Calculated properties

We ran HSE06 on the titanium–hydrogen complex (Ti(Al)–Hᵢ) in wurtzite AlN (charge +1, spin 1/2, about Cs symmetry, nucleus: Al with 4 N at 1.89 to 1.90 Å, 3.2 Å from the atom with the most spin, mean of 2 alike) (remark: this charge is never the stable one) and found that its ²⁷Al quadrupolar coupling constant is 1.40 MHz, its quadrupole asymmetry parameter is 0.10, its integrated spin magnetization in the atom's Voronoi volume is 0.003 electrons and its integrated p spin density inside the atomic PAW sphere is 0.001 electrons.
We ran HSE06 on Ca on Al's site next to Ga on Al's site in α-Al2O3 (space group R-3c) (charge 0, spin 1/2, about C1 symmetry, nucleus: Al with 6 O at 1.85 to 1.97 Å, 1.87 Å from the atom with the most spin) and found that its ²⁷Al quadrupolar coupling constant is -1.51 MHz, its quadrupole asymmetry parameter is 0.88, its integrated spin magnetization in the atom's Voronoi volume is -0.005 electrons, its site-projected net spin of s character (PAW sphere) is -0.002 electrons, its integrated p spin density inside the atomic PAW sphere is -0.003 electrons and its atomic d spin population ρd (PAW sphere) is -0.001 electrons.